Task: estimate the r2SCAN + transition-state theory result for H interstitial in amorphous In-Mg-O (In:Mg = 5:1) (simulation cell of 145 atoms, sample ID 2) (remark: a learned potential made the glass; not checked against measurements).
Answer: kinetic isotope effect for diffusion, DH/DD, at 100 °C 1.7, kinetic isotope effect for diffusion, DH/DD, at 200 °C 1.5, kinetic isotope effect for diffusion, DH/DD, at 300 °C 1.5 and kinetic isotope effect for diffusion, DH/DD, at 400 °C 1.4

Task: estimate the r2SCAN meta-GGA result for a Zn atom (bonded to 5 O at 2.00 to 2.07 Å) in amorphous In-Ga-Zn-O (In:Ga:Zn = 10:1:1) (melt-quench model no. 5, without defects) (remark: such values missed their lab check; a learned potential made the glass).
Answer: ⁶⁷Zn NQCC (C_Q) 14.2 MHz and quadrupolar asymmetry parameter ηQ 0.25

Q: What does r2SCAN+rVV10 give for a surface O atom (bonded to H, and to Mo of the adsorbate; donating an H bond to O; 2.3 Å above the adsorbate-free surface's top heavy atom) beside reacted MoO2Cl2 (split into ClHMoO3 (with OH from the slab, with no bond to the surface) and Cl (on Zn)) on hydroxylated wurtzite ZnO(10-10), with 3.0 terminal OH, 3.0 bridging OH and 3.0 H2O per nm² (coverage 0.75 per nm²) (remark: other products may be lower)?
A: The O–H bond length is 1.01 Å, the O–Mo bond length to the adsorbate is 1.83 Å and the H-bond distance between its own H and the accepting O atom is 1.63 Å.

Q: What does r2SCAN+rVV10 give for Pca2₁ HfO2 with Sr on 3.12% and Mo on 3.12% of the cation sites (stress-free, Hf30SrMoO64 SQS supercell, one configuration) (remark: not checked against measurements)?
A: The K_VRH is 207 GPa and the polycrystalline shear modulus in the Hill approximation is 111 GPa.

Task: estimate the RPBE//rev-vdW-DF2 result for the splitting of surface-bound Si2H6 into 2 surface-bound SiH3 fragments on molybdenum(110) with a pre-existing bromine coverage of 3.6 atoms per nm² (1.12 nm² surface supercell) (remark: an adsorbate has partly split; it may split as it lands; the barrier may be far too high, as the path may not begin at the reactant's lowest pose; only an estimate, as no saddle converged).
Answer: activation energy from the adsorbed reactant 0.44 eV

Task: estimate the HSE06 on r2SCAN geometries result for a Ga atom (neighbours O at 1.78, 1.85, 1.86 and 2.10 Å; nearest metal Zn at 2.91 Å; 2.61 Å from the defect) at an O vacancy (charge +2; the missing O was bonded to 1 In, 1 Ga and 1 Zn; nearest metals In at 2.1 Å, Zn at 2.3 Å, Ga at 2.6 Å, Ga at 3.7 Å and Ga at 3.9 Å) in amorphous In-Ga-Zn oxide (In:Ga:Zn = 1:2:1) (remark: such values missed their lab check; a learned potential made the glass; the sign means little, as η is near 1).
Answer: ⁷¹Ga quadrupolar coupling constant C_Q 38.2 MHz and quadrupolar asymmetry parameter ηQ 0.98

Task: estimate the HSE06 on r2SCAN geometries result for a Zn atom (bonded to 4 O; to 5 O without the defect; 2.60 Å from the defect) at an O vacancy holding two H (charge 0; as two H on metals; the missing O was bonded to 4 In; nearest metals In at 2.1 Å, In at 2.2 Å, In at 2.5 Å, In at 2.5 Å and Ga at 3.6 Å) in amorphous In-Ga-Zn-O (In:Ga:Zn = 3:1:2) (remark: such values missed their lab check; a learned potential made the glass).
Answer: ⁶⁷Zn NQCC (C_Q) -25.8 MHz

Q: What does transition-state theory on RPBE//r2SCAN+rVV10 give for the reaction O-InMe2* + N2O → O-InMe(OMe)* + N2 (oxidant's insertion; following O-H* + InMe3 → O-InMe2* + CH4; the grafted In is bonded to one O and one OH of the surface) on hydroxylated bixbyite In2O3(111) facet with bridging OH groups at a density of 3.4 per square nanometre (1.78 nm² surface cell) (remark: not checked against measurements)?
A: The log10 reaction rate (s⁻¹ per free site, from the gas, 1 Torr, 100 °C) is -24.3, the log10 reaction rate (s⁻¹ per free site, from the gas, 1 Torr, 200 °C) is -18.5, the log10 reaction rate (s⁻¹ per free site, from the gas, 1 Torr, 300 °C) is -14.6 and the log10 reaction rate (s⁻¹ per free site, from the gas, 1 Torr, 400 °C) is -11.9.

Q: What does HISS give for hydrogen interstitial near the interface between orthorhombic HfO2(100) and amorphous SiO2 (4.0 Å deep on the o-HfO2 side of interface 2, +1 charge state bonded to 1 O, -1 charge state bonded to 3 Hf) (remark: one site in one model; shallow levels aren't counted)?
A: The stable charge state (EF at VBM of orthorhombic HfO2) is 1 e and the lowest-formation-energy charge state at the CBM of orthorhombic HfO2 is -1 e.

Q: What does r2SCAN ΔSCF give for a hydrogen interstitial defect neighboring a substitutional yttrium impurity at the hafnium site (H_i–Y_Hf) in HfZrO4 (HZO) (Pc, no. 7) (polar orthorhombic phase, Hf and Zr in alternate (001) planes, charge -2, atom: Hf with 7 O at 2.08 to 2.37 Å and 1 H at 2.09 Å, 2.1 Å from the defect) (remark: such values missed their lab check, which had only other elements; the frozen core may make Hf's shifts 10 to 20% too large)?
A: The ΔEB(Hf 4f) relative to the perfect crystal is -0.31 eV, the Hf 4f initial-state CLS vs. defect-free bulk is -0.18 eV and the core-hole screening component of the hafnium 4f XPS chemical shift vs. the defect-free crystal is -0.13 eV.

Task: estimate the HSE06 (partly with r2SCAN force constants) + T-matrix and Boltzmann transport result for a substitutional titanium impurity at the carbon site (Ti_C) in 4H-silicon carbide (4H, hexagonal C site, q=+1, 1 unpaired e⁻, Ti in a vacancy–interstitial-like position, 1·10²⁰ defects per cm³, free-carrier scattering neglected, orientation average) (remark: the same calculation in r2SCAN missed its lab check on dopants that give free carriers; the defect's scattering is probably a little low; leaves out scattering by the defect's spin or reorientation; from a small supercell, whose images affect the defect strongly).
Answer: κL (300 K, boundary MFP 20 nm) 21.3 W/(m·K), κL (300 K, boundary MFP 100 nm) 40.2 W/(m·K) and κL (300 K, boundary MFP 1000 nm) 71.7 W/(m·K)

Q: What does r2SCAN-D4//ωB97X-D3(BJ) give for the gas-phase oxidative addition Mo(EtCp)2 + CH3CH2I → Mo(C2H5)(EtCp)2I (remark: the same calculation in ωB97M-V missed its lab check on transition metals' reaction enthalpies)?
A: The reaction enthalpy ΔHr (298 K) is -159.5 kJ/mol.